First-principles data

When Zn substituting for Al at the Σ5 (310)[001] symmetric tilt grain boundary in CsCl-type NiAl (substituting for Al 1.9 Å from the boundary plane, one solute atom per 0.78 nm²) is calculated with r2SCAN meta-GGA (remark: not checked against measurements), the segregation energy E_seg (zero: solute substituting in bulk NiAl, negative: bound) is 0.00 eV.